Computed values

Crystal & Space group & Functional & Vibrational free energy at 50 K [meV atom⁻¹] & Vibrational free energy at 100 K [meV atom⁻¹] & Vibrational free energy at 200 K [meV atom⁻¹] & Vibrational free energy at 298 K [meV atom⁻¹] & Vibrational free energy at 600 K [meV atom⁻¹] & Vibrational free energy at 1000 K [meV atom⁻¹] \\
\hline
Gd2Pd2O5 & P42/m & r2SCAN meta-GGA & 58 & 56 & 45 & 26 & -70 & -254 \\
Cs2KRh(CN)6 & P21/c & r2SCAN meta-GGA & 89 & 84 & 66 & 41 & -73 & -276 \\
coesite (silicon(IV) oxide) & - & r2SCAN meta-GGA & 105 & 105 & 99 & 88 & 26 & -106 \\
C6H4Cl2N2NiO & P2/c & r2SCAN+rVV10 & 167 & 166 & 160 & 148 & 91 & -26 \\
Hf6CoBi2 & P-62m & r2SCAN meta-GGA & 21 & 14 & -12 & -50 & -210 & -483 \\
LiAuS & Fddd & r2SCAN meta-GGA & 35 & 29 & 8 & -24 & -162 & -405 \\
SrGeO3 & C2/c & r2SCAN meta-GGA & 64 & 62 & 50 & 30 & -66 & -249 \\
Ag4HfTe4 & I-42m & r2SCAN+rVV10 & 17 & 8 & -24 & -68 & -247 & -545 \\
La2OTe2 & Ibam & r2SCAN+rVV10 & 26 & 20 & -4 & -40 & -193 & -454 \\
indium(I) tetrafluoroborate & Pnma & r2SCAN meta-GGA & 67 & 61 & 39 & 9 & -116 & -336 \\
YNiGe3 & Cmmm & r2SCAN meta-GGA & 31 & 27 & 9 & -21 & -155 & -391 \\
ScWN3 & R3c & r2SCAN meta-GGA & 73 & 72 & 64 & 49 & -32 & -194 \\
KSbClF3 & Pbca & r2SCAN meta-GGA & 37 & 32 & 11 & -19 & -154 & -391 \\
Ti2Ni2GaSb & I-42d & r2SCAN meta-GGA & 38 & 36 & 22 & -1 & -116 & -328 \\
Ba2ZnB6O12 & P-1 & r2SCAN meta-GGA & 107 & 105 & 96 & 81 & 6 & -142 \\
ScCoGe & Pnma & r2SCAN meta-GGA & 37 & 34 & 20 & -4 & -122 & -337 \\
NiPS & P213 & r2SCAN meta-GGA & 49 & 48 & 38 & 19 & -79 & -267 \\
GaAl3N4 & Cm & r2SCAN meta-GGA & 94 & 93 & 89 & 80 & 22 & -106 \\
Er4YAl15 & R-3m & r2SCAN meta-GGA & 39 & 37 & 23 & 0.0 & -114 & -325 \\
RuTa2O7F & Cmmm & r2SCAN meta-GGA & 70 & 69 & 61 & 45 & -38 & -202 \\
C6H12MnN8O2 & C2/c & r2SCAN+rVV10 & 197 & 196 & 188 & 177 & 121 & 8 \\
Ba3TiSn2O9 & P-3m1 & r2SCAN meta-GGA & 56 & 54 & 43 & 23 & -74 & -260 \\
Sn3GeO5 & P21 & r2SCAN meta-GGA & 54 & 51 & 36 & 12 & -99 & -302 \\
6H-A phase of Ba3NiSb2O9 & - & r2SCAN+U & 56 & 53 & 40 & 19 & -84 & -277 \\
FePdPt2O6 & Cmmm & r2SCAN+U & 73 & 72 & 64 & 49 & -31 & -191 \\
Y2ZrO5 & Pnma & r2SCAN meta-GGA & 64 & 62 & 55 & 39 & -45 & -212 \\
LiSr2(CN2)Br3 & Fd-3m & r2SCAN meta-GGA & 55 & 50 & 29 & -2 & -134 & -366 \\
HfZr2C3 & P-3m1 & r2SCAN meta-GGA & 69 & 67 & 60 & 45 & -36 & -199 \\
Cs5As2Br12 & R-3m & r2SCAN+rVV10 & 14 & 4 & -31 & -78 & -267 & -578 \\
Mn2CoGa & Imm2 & r2SCAN meta-GGA & 35 & 33 & 18 & -8 & -128 & -347 \\
Rb(HF)(H2PO4) & Pna21 & r2SCAN meta-GGA & 138 & 135 & 122 & 105 & 24 & -128 \\
vanadium(III) oxyfluoride & P21 & r2SCAN+U & 66 & 65 & 58 & 44 & -37 & -199 \\